First-principles data

Calculations on RbHgTlCl6 [P312] with HISS yield a calculated minimum vertical band gap of 3.872 eV.
With LDA, we obtain for Br_Te in La3Te2S [P-3m1] (substituted fraction x = 1/8) a density of states N(E) averaged over approximately E_F ± 0.4 eV of 0.703 states/eV per atom.
With r²SCAN, we obtain for MoIr2Al [P4/mmm] a mean atomic volume of 14.1 Å3/atom.
With GGA-PBEsol, we obtain for SrPd [P21/m] (remark: doubtful: it relaxed to a cell whose proportions differ from the given one's by over 8%) a density of states N(E) averaged over approximately E_F ± 0.4 eV of 0.341 states/eV per atom.